r²SCAN+rVV10 run on Zn2WO5 in P-1 finished: mean atomic volume = 12 Å³/atom
r²SCAN run on Sc3Nb2Fe8Zn2 in I-4, tetragonal finished: mean atomic volume = 15 Å³/atom
r²SCAN run on CaCdVO3Te in P21/m finished: E_f = -2.2 eV per atom
r²SCAN run on Sc3B4C in C2, monoclinic finished: magnetization M = 0.0 μB/atom
r²SCAN+rVV10 run on Zn4SnO5 in Pca21, orthorhombic finished: mean atomic volume = 13 Å³/atom
r²SCAN+U+rVV10 run on Ni3SnO5 in P3, trigonal finished: magnetization M = 0.0 μB/atom
r²SCAN+rVV10 run on HgZn2In4Se9 in P1, (12-3) surface finished: E_surf = 0.6 J/m²
HSE run on Ca2Si in P-62m, hexagonal finished: calculated direct gap E_g^dir = 0.37 eV; vs measured: Ca2Si (Pnma): band gap 0.9 eV (298 K)
r²SCAN run on Mn2TiO6 in Pmn21 finished: mean atomic volume = 10 Å³/atom
r²SCAN run on Lu3O4 in C2/m finished: E_f = -3.6 eV per atom
r²SCAN+U run on NiPdF4 in I41/a, tetragonal finished: highest magnetic moment on any atom = 1.73 μ_B, saturation magnetic polarisation J_s = 0.00 T, energetic preference for ferromagnetism over the lowest-lying alternative ordering = -48 meV per magnetic atom
r²SCAN run on BaCoTe3 in P21/c, monoclinic finished: E_f = -0.9 eV per atom